Computed values

According to DFT (r2SCAN), Y6RuAg5 (Cmmm) has a wavelength (dip in reflectance) of 390 nm and a reflectance (dip in reflectance) of 32 %. According to r2SCAN+U shifted to the HSE06 gap, Ti3Sn2V(PO4)6 (R3) has a computed onset above band gap of 0.02 eV, an onset of direct absorption at 10 per μm of 1.65 eV, a direct absorption at 589 nm of 0.00 per μm and an efficiency of an ideal solar cell 0.5 μm thick by direct absorption of 9.0 %. According to DFT (r2SCAN), Au4Ga2Sn5 (C2/m) has a states at the Fermi level per eV per atom of its element (Au 5d) of 0.087, a states at the Fermi level per eV per atom of its element (Ga 4s) of 0.11, a states at the Fermi level per eV per atom of its element (Ga 4p) of 0.35, a states at the Fermi level per eV per atom of its element (Sn 5s) of 0.080 and a states at the Fermi level per eV per atom of its element (Sn 5p) of 0.46. According to DFT (r2SCAN), divanadium phosphide (P-62m) has a width of hyperbolic range of 0.00 eV and a mean interband ε2 from 800 to 2500 nm of 57.